Computed values

Within DFT-PBE, rocksalt tin monophosphide in Fm3̄m is found to have an average band velocity magnitude at E_F of 13.48 10⁵ m/s, a Hill shear modulus of 42.72 GPa, a Young's modulus E in the Hill approximation of 107.0 GPa, an elastic stiffness constant C11 of 159.7 GPa, an elastic stiffness constant C12 of 28.44 GPa and an elastic stiffness constant C44 of 31.83 GPa.
Within DFT (r2SCAN), KNa3Ga6 in I4mm (-3% biaxial strain in the (001) plane) (remark: doubtful: the k-mesh, or the interpolation on it, may be too coarse) is found to have a N(E) within ~0.2 eV of E_F of 0.035 states/eV per atom.
titanium monosilicide (TiSi) in Cmmm (pressure: 2.5 GPa) was studied in DFT-PBEsol, where its distance from silicon to the furthest atom in its first coordination sphere equals 2.773 Å and its ΔV/V_0 equals -1.683 %.
Experimentally, unstrained As2Se3 (phase not stated) has a smallest direct gap of 2.2 eV (single crystal, optical absorption and photoconduction). arsenic triselenide (As₂Se₃) in C2/m (under biaxial strain of -1% in the (100) plane) was studied in PBE+D3(BJ), where its calculated direct band gap equals 0.578 eV.
In experiments on unstrained BeO (P63mc), the static permittivity is 6.7 (ceramic). Within DFT-PBEsol, bromellite (beryllium oxide) (under biaxial strain of +0.5% in the (0001) plane) is found to have a static dielectric constant κ of 7.2.
Within DFT-PBEsol, ScInO3 in R3c (-1% biaxial strain in the (10-10) plane) is found to have a cell length c of 14.27 Å, a ρ_calc of 5.743 g/cm^3, an avg. NN distance r_NN of 2.062 Å, a shortest In–neighbor distance in the first coordination shell of 2.113 Å, a distance from indium to the furthest atom in its first coordination sphere of 2.277 Å and a strain perpendicular to the (101̄0) plane of 0.951 %.
Within r2SCAN+rVV10, TaSn2S6 in P-3m1 is found to have a N(E) within ~0.2 eV of E_F of 0.222 states/eV per atom.
AlSiY in Cmcm (lattice fixed to that of YAlGe) was studied in vdW-DF-C09, where its N(E) within ~0.2 eV of E_F equals 0.282 states/eV per atom.